Simulation summary

Q: What does MACE-MPA-0+D3(BJ) (machine-learned potential) give for rhombohedral K1 Mg4 Sb3 in R-3m, #166 ((0001) plane strained biaxially by +1%)?
A: The lowest zone-center optical phonon frequency (negative if imaginary) is 51.95 cm⁻¹.